Task: estimate the DFT-r2SCAN result for the L12 Al3Sc Σ5 (310)[001] symmetric tilt boundary with P replacing Sc (segregant areal density 0.95 nm^-2).
Answer: minimum P-Al internuclear distance 2.40 Å, minimum P-Sc internuclear distance 2.62 Å and segregation-induced normal expansion of the grain boundary, relative to the undecorated boundary 0.03 Å

Q: What does DFT-r2SCAN give for the O-site N dopant in low-density a-InGaZnO4 (5.53 g/cc) (parent site O, CN = 4: Ga (1.90 Å), In (2.25, 2.25, 2.32 Å)) (remark: a learned potential made the glass; not checked against measurements, and a related check on crystals missed; the RPA puts such levels lower in energy; one site in one model)?
A: The E_c − ε(+1/-1) is 0.64 eV.

Q: What does DD-PBE0 give for V_O defect in amorphous In-Ga-Zn oxide, In/Ga/Zn = 1/3/2 (simulation cell of 168 atoms, sample ID 1, Fermi level at the conduction band bottom, energies vs. ½O2) (remark: a learned potential made the glass; not checked against measurements; corrected for the glass's own relaxation)?
A: The formation energy of the most stable site plus percolation barrier for migration, charge +2 is 5.34 eV.

Task: estimate the scalar-relativistic ωB97M-V result for an isolated pair of neutral In and Bi atoms (lowest electronic state found, relative to the separate atoms) (remark: not checked against measurements).
Answer: interaction energy ΔE_int at 0.9 Å 562.8 eV, interaction energy ΔE_int at 1 Å 358.4 eV and interaction energy ΔE_int at 1.1 Å 228.7 eV

Q: What does ωB97M-V/SMD//B3LYP-D4 give for In-P bond breaking by H2SO4(aq) in InP modeled as an In(OH)2(H2O)-PH2 cluster (3 extra explicit H2O, [preassociated etchant] = 1 M, via initial coordination of the entering group to the metal) (remark: this method missed its lab check; includes the metal's uptake of water; the metal may hold too few waters)?
A: The electronic energy of the reactant complex relative to the isolated reactants is -167.3 kJ mol⁻¹, the relative electronic energy of TS1 (In–O bond forming, separated reactants = 0) is -149.8 kJ mol⁻¹, the electronic energy of the first intermediate (bond intact, new non-water ligand on the metal) relative to the separated reactants is -174.3 kJ mol⁻¹, the electronic energy of the second transition state (2 hydrogen transfers) with respect to the isolated reactants is -67.6 kJ mol⁻¹, the electronic energy of the second intermediate (bond intact, new non-water ligand on the metal) relative to separated reactants is -145.1 kJ mol⁻¹ and the electronic energy ΔE of the third TS (rupture of the In–P bond) measured from the isolated reactants is -110.8 kJ mol⁻¹.

Task: estimate the DFT-r2SCAN result for substitutional Ru on the Ir sublattice at an anti-phase boundary on (110) in IrAl (Pm-3m, No. 221) (displacement vector 1/2[1-11], after lateral displacement from the ideal structure).
Answer: Bader charge on Ru at the site closest to the fault plane -1.97 e, d_min(Ru–X) at the site nearest the fault plane, X = any neighboring atom 2.536 Å, net atomic charge of Ru from Bader analysis, far from the fault -1.91 e, shortest interatomic distance to Ru at a site far from the fault 2.565 Å and ΔV_rel at a site remote from the fault plane -1.3 Å³

Task: estimate the DFT-r2SCAN result for an O atom (bonded to 1 Ga and 2 Zn; to 1 In, 1 Ga and 1 Zn without the defect; 2.22 Å from the defect) at an O vacancy (charge 0; the missing O was bonded to 1 In, 1 Ga and 2 Zn; nearest metals Ga at 1.5 Å, In at 2.0 Å, Zn at 2.1 Å, Zn at 2.8 Å and Zn at 2.9 Å) in amorphous phase of In-Ga-Zn-O with 5:1:6 cation stoichiometry (remark: not checked against measurements; a learned potential made the glass; with the core hole its sign may differ).
Answer: O 1s XPS binding energy shift (initial-state approximation) referenced to the mean of all O sites in the defect-free film -0.55 eV and O 1s binding energy shift without final-state effects, relative to the same atom in the absence of the defect -0.39 eV

Task: estimate the DFT-HSE06 result for Ba on the W site in 2H-tungsten disulphide (each chemical potential set to the energy per atom of the pure element) (remark: not converged with the cell's size; a hybrid suits this metal reservoir poorly; not checked against measurements).
Answer: defect formation energy at mid-gap 5.78 eV, favoured charge state with the Fermi energy at the middle of the band gap -1 e, formation energy in the 0 charge state with the Fermi level at the valence band maximum 6.24 eV, formation energy in the -1 charge state with the Fermi level at the valence band maximum 6.58 eV and formation energy in the -2 charge state with the Fermi level at the valence band maximum 7.75 eV

Q: What does scalar-relativistic CCSD(T) give for an isolated Cs⁰–Tl⁰ atom pair (collision treated classically, repulsive wall only, lowest state found, as a function of relative translational energy) (remark: not checked against measurements)?
A: The transport cross section at 100 eV is 6.38 Å², the transport cross section at 300 eV is 4.09 Å², the transport cross section at 1000 eV is 2.38 Å² and the transport cross section at 3000 eV is 1.32 Å².

Task: estimate the DFT-HSE06 result for interstitial Si in 2H-MoS2 (P63/mmc).
Answer: nearest-neighbor Si-S distance (charge state -2) 1.93 Å

Q: What does r2SCAN+rVV10 give for the reaction Si-O + NH3 → Si-NH2 + H-O of one molecule with one Si-O bond in amorphous Si4O5N2 (at one 1.65 Å bond picked for a low transition state, with the attacked Si bonded to 2 O and 2 N, and the leaving O to 2 Si at an angle of 91° to the bond) (remark: barely checked against measurements; a learned potential made the glass; probably about 0.2 eV too low, to judge by coupled cluster on molecules)?
A: The TS energy (relative to the isolated molecule and bare glass) is 0.22 eV and the energy barrier relative to the most stable pre-reaction complex at the bond is 0.59 eV.

Task: estimate the DFT-HSE06 result for P on the N site in β-silicon nitride (N site, CN = 3 (Si), d_avg = 1.74 Å, M = 1 μB (q = +1), 0 μB (q = 0), metastable at q = +1) (remark: one charge is never the lowest (negative U)).
Answer: ε(+1/0) − E_v 0.85 eV and E_c − ε(+1/0) 4.92 eV

Q: What does r2SCAN+rVV10 give for a free-standing (111) film of 3 cation layers cut from monoclinic (P21/c) Hf0.5Zr0.5O2 (Hf and Zr in alternate planes, with 4 × (O replaced by 2 F) on each face per 49 Å² cell) (remark: not checked against measurements)?
A: The effective co-ordination number of cation layer 1, counting inwards from each face and averaging the two is 6.25 and the effective co-ordination number of cation layer 2, counting inwards from each face and averaging the two is 6.7.

Q: What does rev-vdW-DF2//r2SCAN+rVV10 give for the reaction 1/2 S2(g) → S(surface) on initially bare Ni(100), after adsorbing 16.7 S per nm² (0.96 nm² cell) (remark: r2SCAN+rVV10 missed its lab check; a rebuilt layer, which a real surface needn't reach; its electronic state is in doubt)?
A: The average reaction energy from zero to this coverage is -2.26 eV and the mean energy change of the reaction on going from 12.5 nm⁻² to this coverage is -1.73 eV.

Task: estimate the DFT-HSE06 result for an O vacancy near the interface of amorphous HfO2 on amorphous InGa3Zn2O8 (4.1 Å into the amorphous InGa3Zn2O8 from interface 1, at a site bonded to 1 Ga + 2 In) (remark: one site in one model).
Answer: total spin moment in charge state 0 0.00 μB and shortest In···In separation across the vacancy, charge state 0 2.99 Å

Q: What does DFT-r2SCAN give for a near-interface O vacancy with 2 incorporated H atoms in an amorphous Al2O3/bixbyite In2O3(001) stack (depth into In2O3 (bixbyite) from interface 1: 2.4 Å) (remark: one site in one model; one charge is only metastable; the same calculation in HSE06 missed its lab check)?
A: The E_V-referenced ε(+2/0) of bixbyite In2O3 is 2.55 eV.

Task: estimate the transition-state theory on optB88-vdW//r2SCAN+rVV10 result for the reaction MoCp2H2 → MoH(C5H5)2* + H* (MoCp2H2 = bis(cyclopentadienyl)dihydridomolybdenum) at a full inhibitor layer of aniline (bound by aniline → C6H6N* + ½ H2; 2.6 per nm²), less one molecule per cell, on bare Mo(110) (1.54 nm² cell, gas at 10 Pa) (remark: not checked against measurements; assumes that the H is carried off; with estimated vibrations).
Answer: log10(net TOF / s⁻¹) at 150 °C, without competing reactions 4.2, log10(net TOF / s⁻¹) at 250 °C, without competing reactions 4.2 and log10(net TOF / s⁻¹) at 350 °C, without competing reactions 4.1

Q: What does PBE0-D3(BJ) give for the gas-phase reaction Ti(iPr)Cl3 → TiHCl3 + propene?
A: The imaginary frequency of the transition state (absolute value) is 216 cm⁻¹, the length of the C-H bond being cleaved at the first-order saddle point is 1.804 Å, the length of the Ti-C bond being cleaved at the first-order saddle point is 2.528 Å and the r‡(Ti···H), forming is 1.668 Å.

Q: What does optB88-vdW//rev-vdW-DF2 give for MoCl5 on the Si-terminated (110) surface of Mo3Si precovered with 5.2 I/nm² (in-plane cell area 1.35 nm²) (remark: the same calculation in rev-vdW-DF2 missed its lab check on clean surfaces; an adsorbed state may be short-lived; it may split as it lands; it binds differently on the clean surface)?
A: The shift in adsorption energy vs. the clean surface (positive if weaker) is 1.78 eV.

Task: estimate the DFT-HSE06 result for monoclinic P21/c ZrO2 with 12.5% cation-site Al doping and 3.12% of O sites vacant for charge compensation (zero stress, one Zr28Al4O62 special quasirandom structure (SQS)) (remark: not checked against measurements).
Answer: ε_∞ (mean) 4.33

Q: What does r2SCAN molecular dynamics give for one impact of a neutral 8 eV He atom on clean W(100) (normal incidence, impact parameters 0.93 Å to top-layer W and 1.44 Å to W at depth 1.5 Å, slab at 0 K, depth measured from the topmost host atom, positive inward) (remark: one trajectory, not a mean)?
A: The E_k(slab) after 19.6 fs is 0.23 eV, the E_k(slab) after 23.6 fs is 0.26 eV, the E_k(slab) after 32 fs is 0.34 eV, the E_k(slab) after 39.1 fs is 0.30 eV, the E_k(slab) after 42.5 fs is 0.27 eV and the E_k(slab) after 49.4 fs is 0.22 eV.

Task: estimate the rev-vdW-DF2 result for decomposition of adsorbed CHNH to adsorbed CH and adsorbed NH on Al/Rh-terminated RhAl(110).
Answer: transition-state C–N bond length for the bond being broken 2.02 Å, TS imaginary mode frequency with a frozen slab (absolute value) 360 cm⁻¹, net Bader charge on the adsorbate in the activated complex -1.58 e and ZPE difference between transition state and initial state -0.09 eV

Task: estimate the DFT-r2SCAN result for CoSi2 (Fm-3m) (fluorite-type structure, in compression along [110], other stresses relaxed) (remark: past the first instability in r2SCAN).
Answer: elastic strain energy per atom under a compressive strain of 14% 103.5 meV atom⁻¹, elastic strain energy per atom under a compressive strain of 16% 133.0 meV atom⁻¹, elastic strain energy per atom under a compressive strain of 18% 167.9 meV atom⁻¹, elastic strain energy per atom under a compressive strain of 20% 209.4 meV atom⁻¹, elastic strain energy per atom under a compressive strain of 21% 231.6 meV atom⁻¹ and elastic strain energy per atom under a compressive strain of 22% 253.1 meV atom⁻¹

Task: estimate the transition-state theory on r2SCAN+rVV10 result for the reaction O-H* + Mo(NMe2)4 → O-Mo(NMe2)3* + HNMe2 (Mo(NMe2)4 = tetrakis(dimethylamido)molybdenum) at a full inhibitor layer of (dimethylamino)trimethylsilane (bound by SiMe3(NMe2) + H* → SiC3H9* + C2H7N; 2.8 per nm²), less one molecule per cell, on amorphous SiO2 with 4.1 OH/nm² (1.45 nm² supercell, gas pressure 10 Pa) (remark: not checked against measurements; from a constrained structure, not a true saddle; its electronic state is in doubt; one patch of a glass that a learned potential made; the slab has a lower form; with estimated vibrations).
Answer: log10(net TOF / s⁻¹) at 150 °C, without competing reactions -8.8, log10(net TOF / s⁻¹) at 250 °C, without competing reactions -8.1 and log10(net TOF / s⁻¹) at 350 °C, without competing reactions -7.6

Task: estimate the r2SCAN+rVV10 result for NiAl (110) surface, bare before adsorption, with 4.3 × 10¹⁴ S atoms/cm² adsorbed (surface area of 0.92 nm² per cell).
Answer: pre-modification mean Bader charge of surface Ni that becomes bonded to 1 added S -1.81 e, avg. Bader partial charge, surface Ni carrying 1 added S, after modification -1.41 e, average initial length of the Ni–Al back bonds left unbroken by the modification, for surface Ni atoms that bond to 1 added S 2.448 Å and mean Ni–Al back-bond length after modification, intact back bonds of surface Ni bonded to 1 added S 2.463 Å

Task: estimate the RPBE//rev-vdW-DF2 result for rhodium silicide (111) (Pnma, No. 62) (outer planes as cut: Rh/Si2/Rh/Si at depths of 0.0/0.1/0.3/0.4 Å, axes: 5.6 × 3.1 × 6.4 Å) (remark: not checked against measurements).
Answer: specific surface energy 1.83 J/m2

Q: What does a collision-limit estimate on CCSD(T)//PBE0-D3(BJ) give for the gas-phase reaction [VH4]2 → 2 VH4 (remark: not checked against measurements; a large T1 diagnostic; a species has a lower, rearranged form)?
A: The log10(k∞,max/s⁻¹) at 200 °C is -14.4, the log10(k∞,max/s⁻¹) at 300 °C is -8.8 and the log10(k∞,max/s⁻¹) at 400 °C is -4.9.

Task: estimate the harmonic transition-state theory on RPBE//rev-vdW-DF2 result for the reaction Ru(C2H5)Cp(CO)2* → Ru(C2H4)Cp(CO)2* + H* on Ru(0001) precovered with 7.5 NH per nm² (in-plane cell area 1.59 nm²) (remark: may be too fast, as any rise to the separated fragments isn't counted; the reactant is unbound in this method, so this means little).
Answer: log10 of the forward rate constant in s⁻¹ at 200 °C -0.6, log10 of the forward rate constant in s⁻¹ at 300 °C 1.5 and log10 of the forward rate constant in s⁻¹ at 400 °C 3.1

Task: estimate the HSE06 (relaxed in HSE06) result for O interstitial in amorphous In-Ga-Zn-O (In:Ga:Zn = 2:1:2) (at a site where it rests at charge 0 as a peroxide ion, with O bonded to Zn at 2.10 Å, In at 2.20 Å, In at 2.21 Å, and O bonded to In at 2.28 Å, In at 2.41 Å, In at 2.51 Å) (remark: a learned potential made the glass; not checked against measurements, and a related check on crystals missed; one site in one model).
Answer: effective correlation energy U_eff -0.77 eV

Q: What does DFT (LDA) give for Ge-doped monoclinic Hf0.5Zr0.5O2 (P21/c) with 6.25% of cation sites substituted (on a (111) polar-phase template at -2% epitaxial strain, in its own energetically favored orientation, one Hf15Zr15Ge2O64 quasirandom configuration) (remark: not checked against measurements; the monoclinic phase is strongly distorted)?
A: The ΔE relative to the polar Pca2_1 film is -17.5 meV per formula unit.

Q: What does r2SCAN-D4//ωB97X-D3(BJ) give for the gas-phase protolysis Rh(EtCp)(CO)2 + HI → RhI(CO)2 + EtCpH (EtCpH: 1-ethylcyclopentadiene) (remark: the same calculation in ωB97M-V missed its lab check on transition metals' reaction enthalpies)?
A: The enthalpy change of the reaction at 298 K is 72.1 kJ mol⁻¹.

Task: estimate the HSE06 on r2SCAN geometries result for an In atom (neighbours O at 2.16, 2.29, 2.32, 2.39 and 2.52 Å; nearest metal Ga at 3.06 Å; 2.62 Å from the defect) with the most spin in its sphere at an O vacancy (charge +1; the missing O was bonded to 1 In, 1 Ga and 1 Zn; nearest metals Ga at 1.9 Å, Zn at 2.0 Å, In at 2.6 Å, In at 3.1 Å and Ga at 3.4 Å) in amorphous In-Ga-Zn oxide (In:Ga:Zn = 1:2:1) (remark: a learned potential made the glass; this form is never the stable one in HSE06).
Answer: s-projected atomic spin population (PAW sphere) 0.259 electrons, p-orbital spin population in the atom's PAW sphere 0.063 electrons and d-projected spin population within the atomic PAW sphere 0.002 electrons